DFT results

Formula	Space group	Method	Result
Cs2TlZn2F7	I4/mmm	r2SCAN	formation energy per atom -2.63 eV atom⁻¹
ZrNiRhCu intermetallic	Pmmm	r2SCAN	volume-normalised absorption cross-section of a small spherical particle in water over 400–700 nm 7.8 μm²/μm³; volume-normalised absorption cross-section of a small spherical particle in water over 700–1350 nm 1.7 μm²/μm³